{"compound": "H-terminated Si(100)-(2×1) (one H per dimer atom)", "system": "band of the Si-H stretch of SiH bonded to three Si (one mode per cell) at the reacting site before the step Si-H* + Hf(NEtMe)4 → Si-NEtMe* + HfH(NEtMe)3, supercell cross-section 1.2 nm²", "method": "GGA-PBEsol", "remark": "not checked against measurements; rough, from few k-points", "infrared band strength per cell, summed over the two in-plane axes [km/mol]": 19}
{"compound": "alpha-cristobalite SiO2 (101) surface carrying 4.9 × 10¹⁴ single silanols/cm²", "system": "band of the Si-O stretch of OH bonded to Si (mixed with the motion of the slab's own bonds; one mode per cell) at the reacting site before the step O-HfCl3* + H2O → O-HfCl2(OH)* + HCl (earlier: HfCl4 binds at O-H and loses Cl as HCl), supercell cross-section 1.6 nm²", "method": "GGA-PBEsol", "remark": "not checked against measurements", "IR intensity per cell with the field normal to the surface [km/mol]": 23}